Computed values

DFT-r2SCAN run on Si dangling bond (backed by two O and one Si) with added H near the interface of SiO2 on Si(110), 1.4 Å into the amorphous SiO2 from interface 1 (remark: one site in one model; shallow levels aren't counted; a lower structure may be missing) finished: Fermi-level-independent charge state within the band gap of Si = 0.00 e
HISS run on interstitial O in the HfO2/Si(001) interface region, 3.5 Å into the Si from interface 1, the upper (001) face of Si against HfO2, bonded to 2 Si at charge 0 (remark: one site in one model; shallow levels aren't counted) finished: Fermi-level-independent charge state within the band gap of Si = 0.00 e
DFT-HSE06 run on oxygen vacancy near the Si4O5N2/Si(001) interface, 0.3 Å into the amorphous Si4O5N2 from interface 1 (remark: one site in one model; shallow levels aren't counted) finished: Fermi-level-independent charge state within the band gap of Si = 0.00 e
HISS run on O vacancy near an interface of the HfO2/SiO2/Si(001) stack, 1.6 Å into the amorphous SiO2 from interface 2, the first interface of SiO2 with HfO2, at a site bonded to 2 Si (remark: one site in one model; shallow levels aren't counted) finished: Fermi-level-independent charge state within the band gap of Si = 0.00 e
DFT-HSE06 run on N dangling bond (backed by two Si) with S in place of the N near the interface of Si3N4 on Si(001), 0.6 Å into the amorphous Si3N4 from interface 2 (remark: one site in one model; shallow levels aren't counted) finished: Fermi-level-independent charge state within the band gap of Si = 0.00 e